DFT results

Compound & Space group & Case & Functional & K$_0$ [GPa] \\
\hline
ordered InP$_{0.5}$Sb$_{0.5}$ & No. 115 & - & PET-OMAD-S (machine-learned potential) & 51 \\
cesium auride & No. 221 & at 3 GPa & GGA-PBEsol & 30 \\
Cd$_2$HgSeTe$_2$ & No. 119 & - & GGA-PBEsol & 45 \\
Mo$_2$O$_8$PbSr & No. 82 & - & GGA-PBEsol & 73 \\